Computed values

| Compound | System | Theory | Remark | Result |
|---|---|---|---|---|
| a 4-layer stack of GaSe in AbbA CaaC AccA CaaC stacking | sites lettered from the bottom, anions in capitals | optB86b-vdW | not checked against measurements | lattice const. (fixed to the 1L value) 3.773 Å; electrostatic potential jump from the vacuum below to the vacuum above 24.2 mV; out-of-plane 2D polarisation (positive upwards) 0.214 pC/m |
| bilayer of MoSiGeN4 (N-Si-N-Mo-N-Ge-N from the bottom) on WSi2N4 sliding from AbBcBbA BaAcAaB to AbBcBbA CbBaBbC stacking | stacking sequence read from the bottom up, capital letters denote anions, lattice-matched by strain | optB86b-vdW | not checked against measurements | in-plane lattice parameter a 2.930 Å; electrostatic potential step change (top − bottom, in vacuum) 0.1 mV; 2D switchable OOP polarization (half the absolute change in dipole moment per area) 0.000 pC/m; peak interlayer shear stress (out of AbBcBbA BaAcAaB stacking) 1204 MPa |
| parallel bilayer of H-WTe2 on PtS2 sliding from AbC AbA to AbC BcB stacking | stacking sequence read from the bottom up, capital letters denote anions, lattice-matched by strain | DFT-LDA | not checked against measurements | in-plane lattice parameter a 3.496 Å; electrostatic potential step change (top − bottom, in vacuum) -90.3 mV; 2D switchable OOP polarization (half the absolute change in dipole moment per area) 0.400 pC/m; sliding barrier (out of AbC BcB stacking) 36.21 meV per unit cell; sliding barrier per area (out of AbC BcB stacking) 3.420 meV/Å²; sliding barrier (out of AbC AbA stacking) 16.76 meV per unit cell |